Cd<sub>4</sub>S<sub>3</sub>Te (space group Pm)
functional: PET-OMat-S (machine-learned potential)
lowest optical phonon frequency at Γ (imaginary shown as negative): 30.44 cm^-1

PbMoF<sub>6</sub> (space group P312), -3% uniaxial strain along [0001]
functional: HSE06 hybrid DFT
a-axis lattice constant: 5.590 Å
unit cell dimension c: 5.229 Å
density ρ: 4.895 g/cc
average nearest-neighbor distance: 2.021 Å
shortest center-to-vertex distance in the F coordination polyhedron: 1.956 Å
longest F–neighbour distance in the first coordination sphere: 1.956 Å